Computed values

Q: What does v2-sregTM give for a (100)-oriented surface of In2Rh2Sn in P4/mbm (3.5 Å thin film)?
A: The workfunction is 4.2 eV.

Q: What does PBEsol give for a (100)-oriented surface of AuInPd4 in C2/m (4.2 Å thin film)?
A: The workfunction is 4.6 eV.

Q: What does r2SCAN give for the (001) surface of TaV2Si6 in C222 (6.4 Å film)?
A: The workfunction is 4.3 eV.

Q: What does HSEsol+SOC give for the (101) surface of AuCu in I41/amd (10.3 Å film)?
A: The workfunction is 4.7 eV.